HgMnO6Te (space group P312)
functional: r2SCAN+U
bulk elastic modulus: 129 GPa

Y4As3 (space group R-3m)
functional: r2SCAN
bulk elastic modulus: 64 GPa

1T-HfTe2
functional: r2SCAN+D4
bulk elastic modulus: 24 GPa

Sb5Se (space group Imm2)
functional: r2SCAN+rVV10
bulk elastic modulus: 43 GPa

chalcopyrite As2CdSi
functional: PBEsol
bulk elastic modulus: 67 GPa

rock-salt InAs (space group Fm-3m)
functional: r2SCAN
bulk elastic modulus: 72 GPa
measured: bulk modulus = 40.6 GPa (6-coordinate, high-pressure phase)

ordered Mg0.75Zn0.25Te (space group P-43m)
functional: r2SCAN
bulk elastic modulus: 40 GPa

BiOSc2 (space group P4/nmm)
functional: r2SCAN+rVV10
bulk elastic modulus: 98 GPa